Task: estimate the DFT (r2SCAN) result for V6InGe (Pm-3, no. 200).
Answer: average net Bader charge per V atom 0.43 e, average net Bader charge per In atom -1.16 e and average net Bader charge per Ge atom -1.40 e

Q: What does r²SCAN+rVV10 give for SrIn4S7 (Pmmn, no. 59)?
A: The calculated direct gap E_g^dir is 2.29 eV.

Q: What does DFT (r2SCAN) give for Fe2Pd6Ag (C2/m, no. 12)?
A: The atomic volume is 15 A^3/atom.

Q: What does r²SCAN + SOC give for C20H8N2S4 (P21, no. 4)?
A: The r2SCAN+SOC band gap is 1.89 eV.

Task: estimate the r²SCAN+U result for CuMg6ZnO8 (P4/mmm, no. 123).
Answer: unscreened plasma frequency 1.49 eV, rms Fermi velocity ⟨v_F²⟩^(1/2) 4.42 ×10⁵ m/s, ρλ 102 ×10⁻¹⁶ Ω m², ħω_p,min 0.01 eV, largest principal value of ω_p 1.82 eV and resistivity scaling figure of merit ρλ for the best axis 67.7 ×10⁻¹⁶ Ω m²

Task: estimate the DFT (r2SCAN) result for Li2GaBO4 (I-4, no. 82).
Answer: energy separation between the two highest valence bands 0.24 eV

Q: What does DFT (r2SCAN) give for Pd3Ag3Au2 (Immm, no. 71)?
A: The average interband contribution to Im(ε) in the 800–2500 nm range is 29.

Q: What does r²SCAN+rVV10 shifted to the HSE06 gap give for KCmCl4 (P-1)?
A: The refractive index in the long-wavelength limit is 1.73, the high-frequency dielectric constant ε_∞ is 2.99, the n(589 nm) is 1.75, the birefringence Δn at long wavelengths is 0.031, the birefringence Δn at 589 nm is 0.033 and the V_d is 49.

Q: What does r²SCAN+rVV10 give for As2OS2 (P-1, no. 2)?
A: The shear modulus G is 14.7 GPa, the Young's modulus is 35.6 GPa, the Poisson coefficient is 0.21, the ρ_calc is 3.81 g cm⁻³, the incompressibility K is 19.6 GPa and the A_U is 2.5.

Task: estimate the r²SCAN+rVV10 shifted to the HSE06 gap result for BaPb2(CO3)2F2 (R-3m).
Answer: photon energy hν at the 1 per micron onset of direct absorption 5.45 eV, calculated energy difference ΔE (absorption onset minus band gap) 0.02 eV, photon energy hν at the 10 per micron onset of direct absorption 5.45 eV, direct optical absorption coefficient α at λ = 589 nm 0.00 per μm and ideal solar cell efficiency for a 0.5 μm thick absorber with direct absorption only 0.0 %

Q: What does DFT (r2SCAN) give for Y2HfN3 (Immm, no. 71)?
A: The average net Bader charge per Y atom is 1.86 e, the average net Bader charge per Hf atom is 2.21 e and the average net Bader charge per N atom is -1.98 e.

Q: What does DFT (r2SCAN) give for Y2Ni3PdGe4 (P-4m2, no. 115)?
A: The shear modulus G is 53.6 GPa, the Young's modulus is 142 GPa, the Poisson coefficient is 0.32, the ρ_calc is 7.65 g cm⁻³, the incompressibility K is 132 GPa and the A_U is 0.44.

Q: What does DFT (r2SCAN) give for Sr3Mg7Zn2 (R-3m, no. 166)?
A: The shear modulus G is 19.1 GPa, the Young's modulus is 47.7 GPa, the Poisson coefficient is 0.25, the ρ_calc is 2.82 g cm⁻³, the incompressibility K is 31.3 GPa and the A_U is 0.17.

Q: What does DFT (r2SCAN) give for Zr2Pd2Sn (P4/mbm)?
A: The imaginary dielectric function ε_2 (interband only) at 0.5 eV is 24, the imaginary dielectric function ε_2 (interband only) at 0.75 eV is 31, the imaginary dielectric function ε_2 (interband only) at 1 eV is 41, the imaginary dielectric function ε_2 (interband only) at 1.25 eV is 32, the imaginary dielectric function ε_2 (interband only) at 1.5 eV is 25 and the imaginary dielectric function ε_2 (interband only) at 2 eV is 26.

Task: estimate the r²SCAN+U result for RbCeMgBr6 (P-31c, no. 163).
Answer: mean Rb Bader volume 30.4 Å^3, mean Ce Bader volume 21.2 Å^3, mean Mg Bader volume 6.1 Å^3 and mean Br Bader volume 43.2 Å^3

Q: What does r²SCAN+U+rVV10 give for FeIrBr6 (P-31c, no. 163)?
A: The atomic volume is 27 A^3/atom.

Task: estimate the DFT (r2SCAN) result for Sr3PdGe3 (C2/m).
Answer: ΔE_f -0.7 eV/atom

Q: What does DFT (r2SCAN) give for SrZnS2 (Pnma, no. 62)?
A: The magnitude of the Zn quadrupole coupling constant is 17.7 MHz and the maximum zinc nuclear quadrupole resonance (NQR) frequency is 5.32 MHz.

Task: estimate the DFT (r2SCAN) result for Zr3Pd4In2 (P-3m1).
Answer: principal EFG component V_zz at the In site -6.28 ×10²¹ V/m², η_Q(In) 0.00, magnitude of the In quadrupole coupling constant 117 MHz and maximum indium nuclear quadrupole resonance (NQR) frequency 19.5 MHz

Q: What does DFT (r2SCAN) give for BaPbPdF6 (Aea2)?
A: The n(Pd 4d) per atom summed over filled states is 8.4, the mean energy of the filled palladium 4d states measured from the valence band edge is -1.14 eV, the n(F 2p) per atom summed over filled states is 5.7 and the mean energy of the filled fluorine 2p states measured from the valence band edge is -3.87 eV.

Task: estimate the DFT (r2SCAN) result for Eu-151 Mossbauer data on EuSbO2Br (Cmcm, no. 63).
Answer: europium isomer shift referenced to EuF3 -13.5 mm/s, eQV_zz(Eu) 6.58 mm/s, principal EFG component V_zz at the Eu site 5.23 ×10²¹ V/m² and η_Q(Eu) 0.19

Task: estimate the DFT (r2SCAN) result for Ca2Pt4CuAl3 (P-4m2) (remark: metallic, and in good metals electrons carry most of the heat).
Answer: B/G ratio 3.22, compressional wave velocity 4.29 km/s, transverse acoustic velocity 2.01 km/s, average speed of sound 2.26 km/s, Debye temperature (Θ_D) 256 K and minimum lattice thermal conductivity κ_min 0.67 W/(m·K)

Task: estimate the DFT (r2SCAN) result for Ru-99 Mossbauer data on Ag3RuO4 (P4122, no. 91).
Answer: Ru Mössbauer shift δ (w.r.t. Ru metal) -0.02 mm/s, eQV_zz(Ru) 0.14 mm/s, principal EFG component V_zz at the Ru site 1.84 ×10²¹ V/m² and η_Q(Ru) 0.58

Task: estimate the DFT (r2SCAN) result for Ca8PdAg2 (Cm, no. 8).
Answer: first-neighbor distance r(Ca–Ag) 3.00 Å and first-neighbor distance r(Ca–Pd) 3.03 Å

Q: What does DFT (r2SCAN) give for MgAu2Al (P4/mmm, no. 123)?
A: The principal EFG component V_zz at the Mg site is 0.04 ×10²¹ V/m², the principal EFG component V_zz at the Al site is -0.05 ×10²¹ V/m², the η_Q(Al) is 0.00, the magnitude of the Al quadrupole coupling constant is 0.177 MHz and the maximum aluminum nuclear quadrupole resonance (NQR) frequency is 0.053 MHz.

Q: What does DFT (r2SCAN) give for SrP2O6 (strontium metaphosphate) (P-1, no. 2)?
A: The mean Sr Bader volume is 18.3 Å^3, the mean P Bader volume is 2.9 Å^3 and the mean O Bader volume is 17.0 Å^3.

Q: What does DFT (r2SCAN) give for Au3Ga2Al (Pmmn)?
A: The n(Al 3p) per atom summed over filled states is 2.1 and the occupied Al 3p band center relative to the Fermi level is -4.75 eV.

Task: estimate the DFT (r2SCAN) result for VCo2Ni (P4/mmm, no. 123).
Answer: real permittivity ε′ at 633 nm -5.2 and optical dielectric constant (imaginary part, 633 nm) 51

Q: What does DFT (r2SCAN) give for Y2MgIr4Sn3 (P-4m2, no. 115)?
A: The ρλ along the worst axis is 23.1 ×10⁻¹⁶ Ω m².

Q: What does DFT (r2SCAN) give for LuHfH4 (P4/mmm, no. 123)?
A: The principal EFG component V_zz at the Lu site is -1.27 ×10²¹ V/m², the η_Q(Lu) is 0.00, the magnitude of the Lu quadrupole coupling constant is 107 MHz, the maximum lutetium nuclear quadrupole resonance (NQR) frequency is 22.9 MHz, the principal EFG component V_zz at the Hf site is 0.08 ×10²¹ V/m² and the η_Q(Hf) is 0.00.

Q: What does r²SCAN+U+rVV10 give for MoOCl3 (molybdenum oxytrichloride) (P21/c, no. 14)?
A: The compression modulus is 15 GPa.

Task: estimate the r²SCAN+U result for CaIn2CrF6 (Pmmn).
Answer: average net Bader charge per Ca atom 1.68 e, average net Bader charge per In atom 0.90 e, average net Bader charge per Cr atom 1.59 e and average net Bader charge per F atom -0.84 e